First-principles data

compound & system & theory & remark & -1/-2 CTL referenced to the 4H-SiC VBM [eV] \\
\hline
C_i near the SiO2/4H-SiC(0001) and (000-1) interfaces (structure model 3) & 3.6 Å into the 4H-SiC from interface 2, the C face, (000-1), of 4H-SiC against SiO2, bonded to 1 C + 3 Si at charge +2, bonded to 1 C + 3 Si at charge -2 & r2SCAN & one site in one model; includes a wider rearrangement of the stack; not converged with the cell's size; its depth differs with its charge; the same calculation in HSE06 missed its lab check & 2.10 \\